Simulation summary

r²SCAN+D3(BJ)-ATM run on LaAuZn2(001) surface (Cmcm, no. 63), d_slab = 10.1 Å (remark: doubtful: it includes the strain energy of another functional's geometry) finished: surface energy σ = 1.26 J/m²
PET-OMAD-S (machine-learned potential) run on CaIrPtSi2(100) surface (P4/nmm, no. 129), d_slab = 8.2 Å finished: surface energy σ = 1.52 J/m²
HISS run on Sr2AgGe2 (C2/m), (001) surface, 9.8 Å film (remark: doubtful: it includes the strain energy of another functional's geometry) finished: surface energy σ = 1.05 J/m²
r²SCAN+SOC run on LaPdAuSn2(100) surface (P4/nmm, no. 129), d_slab = 4.6 Å (remark: doubtful: it includes the strain energy of another functional's geometry) finished: surface energy σ = 0.92 J/m²
PBEsol run on Ra2AuO3 (Immm), (001) surface, 6.7 Å film finished: surface energy σ = 0.48 J/m²
optB88-vdW run on Y2Rh3Si(10-10) surface (P63/mmc, no. 194), d_slab = 9.5 Å (remark: doubtful: it includes the strain energy of another functional's geometry) finished: surface energy σ = 1.85 J/m²
SevenNet-0 (machine-learned potential) run on Nb4AlC2As (P-6m2), (11-20) surface, 6.4 Å film finished: surface energy σ = 2.04 J/m²
HSE06 run on CuInS2 (Pnma), (100) surface, 6.4 Å film finished: surface energy σ = 0.20 J/m²
PBEsol run on MoRh3Zn2(110) surface (P4/mmm, no. 123), d_slab = 6.0 Å finished: surface energy σ = 2.41 J/m²
LDA run on ZrTiNi2Ge2 (R3m), (11-20) surface, 8.1 Å film (remark: doubtful: it includes the strain energy of another functional's geometry) finished: surface energy σ = 2.44 J/m²
HSE12s run on SbAlTe3(010) surface (P21/m, no. 11), d_slab = 8.1 Å (remark: doubtful: it includes the strain energy of another functional's geometry) finished: surface energy σ = 0.05 J/m²
r2SCAN run on Ru2Co3Ni (P3m1), (11-20) surface, 5.2 Å film (remark: doubtful: it includes the strain energy of another functional's geometry) finished: surface energy σ = 2.69 J/m²
PET-OMat-S (machine-learned potential) run on Sc3SiSe2(010) surface (Immm, no. 71), d_slab = 10.8 Å finished: surface energy σ = 0.53 J/m²
HSE06 run on Ba2AuCu(010) surface (Amm2, no. 38), d_slab = 11.3 Å (remark: doubtful: it includes the strain energy of another functional's geometry) finished: surface energy σ = 0.51 J/m²
PBEsol+D3(BJ) run on LiHTe (Pmc21), (110) surface, 3.7 Å film (remark: doubtful: it includes the strain energy of another functional's geometry) finished: surface energy σ = 0.31 J/m²
MACE-MPA-0 (machine-learned potential) run on Ni2AuCuSn4(10-10) surface (P-3m1, no. 164), d_slab = 7.0 Å finished: surface energy σ = 0.74 J/m²